Calculated properties

1. SrCaAsCl in R3m: r²SCAN+rVV10 energy separation between the two highest valence bands 0.00 eV
2. Ba2Ag3InGa4 in P-4m2: DFT (r2SCAN) ω_p 4.31 eV, Fermi velocity v_F (rms) 5.91 ×10⁵ m/s, bulk resistivity × electron mean free path 16.3 ×10⁻¹⁶ Ω m², lowest free-carrier plasma energy 3.10 eV, maximum plasma frequency 4.80 eV, ρ_0λ along the best axis 12.7 ×10⁻¹⁶ Ω m²